Simulation summary

LAK gives FeGaMnW in P4_222, #93 (pressurized to 5 GPa) a N(E) within ~0.4 eV of E_F of 0.298 states/eV per atom.
PET-MAD-S 1.6 (machine-learned potential) gives CsNa2RbSSe in Amm2, #38 a v_t (polycrystal) of 1.816 km/s and an elastic Debye temperature θ_D of 192.7 K.